beta-Si$_{3}$N$_{4}$, defect pair of substitutional oxygen on the nitrogen site and substitutional carbon on the silicon site, charge 0, spin 1/2, on the N site with 3 Si at a mean 1.73 Å, about Cs symmetry, nucleus: N with 1 C at 1.46 Å and 2 Si at 1.76 to 1.78 Å, 1.46 Å from the atom with the most spin, mean of 2 alike; PBEsol on HSE06 geometries; isotropic part of the nitrogen-14 hyperfine tensor: 8.01 MHz; ¹⁴N anisotropic hyperfine constant b (A∥ = a + 2b): 2.50 MHz; spin density integrated over the atom's Voronoi cell: 0.061 electrons
gas-phase dissociative ionization e⁻ + Ni(CNMe) → Ni⁺ + CNMe + 2 e⁻, CNMe: methyl isocyanide; ωB97M-V//ωB97X-D3(BJ) (remark: not checked against measurements; unsure, as CCSD(T) disagrees); reaction threshold energy from thermochemistry at 0 K: 8.73 eV
dissociative (e,2e) reaction of gas-phase NiHF leading to neutral NiF and the H⁺ ion; ωB97M-V//ωB97X-D3(BJ) (remark: not checked against measurements); reaction threshold energy from thermochemistry at 0 K: 16.21 eV
gas-phase dissociative electron attachment e⁻ + Hf(NEtMe)4 → Hf(NEtMe)3⁻ + NEtMe; B2GP-PLYP-D3(BJ)//ωB97X-D3(BJ) (remark: not checked against measurements); reaction threshold energy from thermochemistry at 0 K: 4.07 eV
gas-phase dissociative electron attachment e⁻ + SiMe(OEt)2 → SiMe(OEt)⁻ + OEt; CCSD(T)//ωB97X-D3(BJ) (remark: not checked against measurements; a structure keeps a stray imaginary mode); reaction threshold energy from thermochemistry at 0 K: 3.26 eV
Rh$_{3}$InPbS$_{2}$ in R$\bar{3}$m, no. 166, r2SCAN lattice parameters and atomic positions; PBEsol + Boltzmann transport with a constant mean free path (remark: the same calculation in r2SCAN missed its lab check; a component's sign depends on the scattering that is assumed; so anisotropic that a polycrystal's value can lie far from the mean); low-field Hall coefficient R$_{0}$ for H ∥ a at T = 295 K: 21.1 ×10⁻¹⁰ m³/C; ordinary Hall resistivity per unit field ρ$_{H}$/B at 295 K for weak B along c (negative for electron-like conduction): -15.8 ×10⁻¹⁰ m³/C; ordinary ⟨R$_{H}$⟩ (295 K, B → 0, orientation average): 8.83 ×10⁻¹⁰ m³/C
a single H adatom on bare GaN(10-10); r2SCAN+rVV10; d$_{min}$(adatom–N) at the lowest-energy adsorption site: 1.02 Å; height above the topmost atom of the clean surface at the most stable adsorption site: 0.95 Å; atoms-in-molecules (AIM) charge at the lowest-energy site: 0.36 e; abs(μ$_{spin}$) on the adatom (Hirshfeld, lowest site): 0.01 μ_B
gas-phase reaction WO2H2 → WO2H + H; a collision-limit estimate on r2SCAN-D4//PBE0-D3(BJ) (remark: not checked against measurements); log10 of an upper bound on the high-pressure rate constant in s⁻¹ at 200 °C: -19.6; log10 of an upper bound on the high-pressure rate constant in s⁻¹ at 300 °C: -13.2; log10 of an upper bound on the high-pressure rate constant in s⁻¹ at 400 °C: -8.7
diamond-cubic Ge in Fd$\bar{3}$m, no. 227, hydrogen at a substitutional site, Δμ$_{i}$ = 0 for all elements, relative to the elemental phases; HSE (remark: an unsure finite-size correction; not checked against measurements); defect formation energy at mid-gap: 2.64 eV; lowest-formation-energy charge state at midgap: -1 e; defect formation energy ΔH$_{D}$,q (q = 0, E$_{F}$ = E$_{V}$): 2.87 eV; defect formation energy ΔH$_{D}$,q (q = -1, E$_{F}$ = E$_{V}$): 3.02 eV; defect formation energy ΔH$_{D}$,q (q = -2, E$_{F}$ = E$_{V}$): 3.40 eV; defect formation energy ΔH$_{D}$,q (q = -3, E$_{F}$ = E$_{V}$): 3.98 eV
amorphous In-Ga-Zn oxide (In:Ga:Zn = 2:1:1), O atom (bonded to 2 In and 2 Zn; 3.78 Å from the defect) at an O vacancy holding two H (charge 0; as two H on metals; the missing O was bonded to 2 In and 2 Zn; nearest metals Zn at 2.0 Å, In at 2.1 Å, In at 2.2 Å, Zn at 2.5 Å and Zn at 3.4 Å); r²SCAN (remark: such values missed their lab check; a learned potential made the glass); ¹⁷O QCC (C_Q): -2.82 MHz; quadrupole asymmetry parameter η: 0.39
LaRhGe$_{2}$ in Cmcm, no. 63, r2SCAN-relaxed structure, c < a < b; r2SCAN+SOC; ballistic conductance per unit area across the (001) plane: 0.633 ×10¹⁵ S/m²; ballistic conductance per unit area across the (100) plane: 0.557 ×10¹⁵ S/m²; ballistic conductance per unit area across the (010) plane: 0.252 ×10¹⁵ S/m²; ballistic conductance per unit area across the (110) plane: 0.545 ×10¹⁵ S/m²; ballistic conductance per unit area across the (101) plane: 0.590 ×10¹⁵ S/m²; ballistic conductance per unit area across the (011) plane: 0.619 ×10¹⁵ S/m²
free pair of neutral titanium and technetium atoms, lowest state found, head-on (180° c.m. scattering), c.m. energies; scalar-relativistic r2SCAN (remark: not checked against measurements; r2SCAN's free Ti atom has a configuration that isn't the lowest in CCSD(T); r2SCAN's free Tc atom has a configuration that isn't the lowest in CCSD(T)); minimum approach distance at an energy of 1 eV: 1.486 Å; minimum approach distance at an energy of 3 eV: 1.444 Å; minimum approach distance at an energy of 10 eV: 1.346 Å; minimum approach distance at an energy of 30 eV: 1.201 Å; minimum approach distance at an energy of 100 eV: 0.995 Å
an isolated pair of neutral Ar and Cu atoms, lowest electronic state found, head-on collision, by centre-of-mass energy; scalar-relativistic ωB97M-V (remark: not checked against measurements); minimum approach distance at an energy of 1 eV: 1.973 Å; minimum approach distance at an energy of 3 eV: 1.712 Å; minimum approach distance at an energy of 10 eV: 1.445 Å; minimum approach distance at an energy of 30 eV: 1.198 Å; minimum approach distance at an energy of 100 eV: 0.919 Å; minimum approach distance at an energy of 300 eV: 0.700 Å
clean Ru(0001) surface, reaction Mo(NtBu)2(NMe2)2 → C12H29MoN4* + H* (by C-H scission; Mo(NtBu)2(NMe2)2 = bis(tert-butylimido)bis(dimethylamido)molybdenum), simulation cell cross-section 1.57 nm²; rev-vdW-DF2//r2SCAN+rVV10 (remark: not checked against measurements); energy change from isolated reactants to adsorbed products, surface annealed: -3.92 eV
gas-phase reaction ZnEt → Zn + Et; PBE0-D3(BJ); interatomic distance from zinc to the carbon atom of the leaving ligand in the reactant: 2.043 Å; cumulative Wiberg-Mayer bond order of the leaving ligand to the remaining fragment: 0.61; relaxed force constant (1/compliance constant) of the scissile bond: 106 N/m; Bader charge of the leaving ligand in the reactant: -0.28 e; electronic dissociation energy to unrelaxed fragments: 81 kJ mol⁻¹
a-InGaZnO$_{4}$ at a low density of 5.24 g/cm³, O atom (neighbours Zn at 1.91 Å (which has 4 O), Zn at 1.97 Å (4 O), In at 2.11 Å (6 O)), melt-quench model no. 3, without defects; r2SCAN ΔSCF (remark: not checked against measurements; a learned potential made the glass); O 1s core-level shift (CLS) from the mean O binding energy in the pristine film: -0.76 eV
a-In–Ga–Zn–O with cation ratio In:Ga:Zn = 3:2:1, In atom (neighbours O at 2.04, 2.07, 2.14 and 2.14 Å; H at 2.43 Å; nearest metal Ga at 3.25 Å; 2.43 Å from the defect) at interstitial H (charge 0; as H on metal; nearest metals Ga at 1.9 Å, In at 2.4 Å, In at 2.5 Å, In at 2.6 Å and Ga at 2.9 Å); r²SCAN (remark: a learned potential made the glass; this form is never the stable one in HSE06); s-projected atomic spin population (PAW sphere): -0.005 electrons; p contribution to the atom's net spin in its projector augmented-wave (PAW) sphere: -0.005 electrons; on-site d spin population (PAW sphere): 0.002 electrons
clean Cu(111) surface, reaction CoCp2 → C10H9Co* + H* (by C-H scission; CoCp2 = bis(cyclopentadienyl)cobalt) at a full inhibitor layer of aniline (bound by aniline → C6H6N* + ½ H2; 5.4 per nm²), less one molecule per cell,, 1.48 nm² surface unit cell, gas-phase pressure of 10 Pa; transition-state theory on optB88-vdW//r2SCAN+rVV10 (remark: not checked against measurements; a higher saddle may lie on the way; an unconfirmed saddle; with estimated vibrations); activation energy for reaction out of the adsorbed state from the Arrhenius equation at 250 °C: 3.53 eV; base-10 logarithm of the unimolecular rate constant from the adsorbed state in s⁻¹ at 250 °C: -22.8; lg(k$_{rev}$/s⁻¹), T = 250 °C: 9.1; decadic logarithm of the reaction probability per incident molecule at 250 °C: -31.1
ZrNi$_{4}$P$_{2}$ in P4$_{2}$/mnm, no. 136, r2SCAN lattice parameters and atomic positions; r²SCAN; (ρ₀λ)_a, constant mean free path: 12.7 ×10⁻¹⁶ Ω m²; resistivity–mean free path product for transport along c, constant-λ approximation: 10.7 ×10⁻¹⁶ Ω m²; ρ×λ figure of merit (constant mean free path, from the isotropic average of the conductivity tensor): 12.0 ×10⁻¹⁶ Ω m²
La-doped wurtzite AlN with La on 8.33% of cation sites, (0001) epitaxial film, +2% biaxial strain, alloy modeled by one Al$_{44}$La$_{4}$N$_{48}$ SQS; GGA-PBEsol (remark: not checked against measurements); longitudinal acoustic velocity along c (open circuit): 9.12 km/s
O-deficient, Eu-doped monoclinic Hf$_{0.5}$Zr$_{0.5}$O$_{2}$ (P21/c), 18.8% of cation sites holding Eu and 4.69% of O sites empty for charge neutrality, fully relaxed Hf$_{13}$Zr$_{13}$Eu$_{6}$O$_{61}$ supercell, one special quasi-random structure; r2SCAN+rVV10; ρ: 7.777 g cm⁻³; effective frequency of the polar phonons: 329 1/cm
HfSiO4 in I41/amd, Y on Hf's site, in its lowest form at each charge; HSEsol (remark: the supercell may bias an open shell's anisotropy; not checked against measurements); biaxial strain coefficient of the formation energy, (001) plane, tensile strain positive, charge state q = 0: -160 meV/%; strain sensitivity of the defect formation energy under [100] uniaxial tensile stress, signed minimum over orientations (q = 0): -81 meV/%; dE_f/dε for uniaxial stress ∥ [100] (ε > 0 in tension, q = 0, max. over orientations): -70 meV/%
fluorinated monoclinic HfO2(-111), with 18.3 F per nm², surface Hf atom (bonded to 5 F and O, and to O of the adsorbate; 0.8 Å below the adsorbate-free surface's top heavy atom) beside intact adsorbed acetylacetone (enol), coverage 0.76 per nm²; r2SCAN ΔSCF on r2SCAN+rVV10 geometries (remark: its lab check passed, but had no case like this; the surface is metastable, as it has a lower form; its calibration, in a metal, may not carry over; a bond of the surface opens; less sure for a transition metal in a compound); binding energy E$_{b}$ of the hafnium 4f7/2 level with respect to the vacuum level of the surface without adsorbates (calibrated to one measured line): 25.65 eV
the reaction Mo(CH3)Cl3* → MoCl3* + CH3* on Mo(111); rev-vdW-DF2 (remark: this method puts whole depositions too far uphill); reaction energy with each species adsorbed separately: -0.58 eV